DFT results

| formula | space group | system | theory | remark | result |
|---|---|---|---|---|---|
| hexagonal Rb2ThF6 | P-62m | interstitial Rb | r²SCAN with HSE06 band edges | further charges may be stable | 0–0 transition energy for hole capture starting from charge state 0 7.13 eV; relaxation energy E_rel (hole capture, initial charge 0) 1.45 eV; mean phonon energy E_ph for capture of a hole by the 0 charge state 47 meV; lower limit of the Huang-Rhys parameter for hole capture at q = 0 30.9; classical barrier for nonradiative hole capture in charge state 0 5.57 eV; emission maximum assuming radiative hole capture by a center of charge 0 5.68 eV |
| Al2GeO4F2 | Pnma | F on O's site, site 4c at 0.03 0.25 0.28 | r²SCAN with HSE06 band edges | - | 0–0 transition energy for hole capture starting from charge state 0 4.88 eV; relaxation energy E_rel (hole capture, initial charge 0) 2.13 eV; mean phonon energy E_ph for capture of a hole by the 0 charge state 67 meV; lower limit of the Huang-Rhys parameter for hole capture at q = 0 31.7; classical barrier for nonradiative hole capture in charge state 0 0.89 eV; emission maximum assuming radiative hole capture by a center of charge 0 2.75 eV |
| rhombohedral barium titanate | R3m | interstitial Ti | r²SCAN with HSE06 band edges | further charges may be stable | 0–0 transition energy for hole capture starting from charge state +3 2.26 eV; relaxation energy E_rel (hole capture, initial charge +3) 0.61 eV; emission maximum assuming radiative hole capture by a center of charge +3 1.65 eV; emission bandwidth at room temperature for hole capture by a center of charge +3 0.53 eV |
| RhSF | P3m1 | Cl on S's site | r²SCAN+rVV10 with HSE06 band edges | - | 0–0 transition energy for hole capture starting from charge state 0 1.28 eV; relaxation energy E_rel (hole capture, initial charge 0) 0.53 eV; mean phonon energy E_ph for capture of a hole by the 0 charge state 26 meV; lower limit of the Huang-Rhys parameter for hole capture at q = 0 20.1; classical barrier for nonradiative hole capture in charge state 0 0.26 eV; emission maximum assuming radiative hole capture by a center of charge 0 0.75 eV |
| tetragonal K2Na4Be2O5 | P42/mnm | Al on the Be site | r²SCAN with HSE06 band edges | - | 0–0 transition energy for hole capture starting from charge state 0 3.02 eV; relaxation energy E_rel (hole capture, initial charge 0) 1.34 eV; mean phonon energy E_ph for capture of a hole by the 0 charge state 56 meV; lower limit of the Huang-Rhys parameter for hole capture at q = 0 23.8; classical barrier for nonradiative hole capture in charge state 0 0.53 eV; emission maximum assuming radiative hole capture by a center of charge 0 1.68 eV |
| 24R-silicon carbide | R3m | Ni on the Si site, 3a position with (x, y, z) = (0, 0, 0.71) | r²SCAN with HSE06 band edges | - | 0–0 transition energy for hole capture starting from charge state -1 1.44 eV; relaxation energy E_rel (hole capture, initial charge -1) 0.25 eV; mean phonon energy E_ph for capture of a hole by the -1 charge state 89 meV; lower limit of the Huang-Rhys parameter for hole capture at q = -1 2.8; classical barrier for nonradiative hole capture in charge state -1 1.44 eV; emission maximum assuming radiative hole capture by a center of charge -1 1.19 eV |
| polar orthorhombic hafnium oxide | Pca21 | Ti on the Hf site | r²SCAN with HSE06 band edges | further charges may be stable | 0–0 transition energy for hole capture starting from charge state -1 3.94 eV; relaxation energy E_rel (hole capture, initial charge -1) 0.93 eV; mean phonon energy E_ph for capture of a hole by the -1 charge state 69 meV; lower limit of the Huang-Rhys parameter for hole capture at q = -1 13.4; classical barrier for nonradiative hole capture in charge state -1 2.43 eV; emission maximum assuming radiative hole capture by a center of charge -1 3.01 eV |
| Ba2BiTaO6 | C2/m | O vacancy, site 8j at 0.03 0.27 0.31 | r²SCAN with HSE06 band edges | further charges may be stable; The perfect crystal gains by a distortion that a defect or a carrier set off in another calculation, so it is probably unstable at 0 K, and these numbers are for the undistorted form | 0–0 transition energy for hole capture starting from charge state 0 1.99 eV; relaxation energy E_rel (hole capture, initial charge 0) 0.85 eV; mean phonon energy E_ph for capture of a hole by the 0 charge state 52 meV; classical barrier for nonradiative hole capture in charge state 0 0.39 eV; emission maximum assuming radiative hole capture by a center of charge 0 1.14 eV; emission bandwidth at room temperature for hole capture by a center of charge 0 0.57 eV |
| Zn2SnO4 | P4122 | N on O's site, site 8d at 0.26 0.48 0.99 | r²SCAN with HSE06 band edges | - | 0–0 transition energy for hole capture starting from charge state -1 1.98 eV; relaxation energy E_rel (hole capture, initial charge -1) 0.63 eV; mean phonon energy E_ph for capture of a hole by the -1 charge state 48 meV; lower limit of the Huang-Rhys parameter for hole capture at q = -1 13.3; classical barrier for nonradiative hole capture in charge state -1 0.72 eV; emission maximum assuming radiative hole capture by a center of charge -1 1.35 eV |
| tetragonal Zn2SnSe4 | I-4 | Zn-on-Sn antisite defect | r²SCAN+rVV10 with HSE06 band edges | further charges may be stable | ZPL position for electron capture by a center of charge -1 0.84 eV; reorganisation energy λ for electron capture by a centre of charge -1 0.34 eV; average phonon energy ⟨ħω⟩ for electron trapping at a defect of charge -1 17 meV; lower bound on the electron–phonon coupling strength (Huang–Rhys S) for electron capture at defect charge -1 20.4; classical CC-diagram barrier to nonradiative electron trapping by a defect of charge -1 0.18 eV; PL band maximum ħω_max for radiative capture of a CBM electron in charge state -1 0.50 eV |
| anhydrite (calcium sulfate) | Cmcm | H interstitial | r²SCAN with HSE06 band edges | - | ZPL position for electron capture by a center of charge 0 4.29 eV; reorganisation energy λ for electron capture by a centre of charge 0 2.23 eV; average phonon energy ⟨ħω⟩ for electron trapping at a defect of charge 0 86 meV; lower bound on the electron–phonon coupling strength (Huang–Rhys S) for electron capture at defect charge 0 26.0; classical CC-diagram barrier to nonradiative electron trapping by a defect of charge 0 0.48 eV; PL band maximum ħω_max for radiative capture of a CBM electron in charge state 0 2.06 eV |
| wolframite-type magnesium tungstate | P2/c | Mg-site vacancy | r²SCAN with HSE06 band edges | further charges may be stable | ZPL position for electron capture by a center of charge +2 3.47 eV; reorganisation energy λ for electron capture by a centre of charge +2 1.63 eV; PL band maximum ħω_max for radiative capture of a CBM electron in charge state +2 1.84 eV; emission linewidth at room temperature for electron capture by the +2 charge state 0.90 eV |